Q: What does r2SCAN give for Y$_3$Fe$_3$Sn [Cmcm] (remark: doubtful)?
A: The average volume per atom is 21.7 Å^3/atom.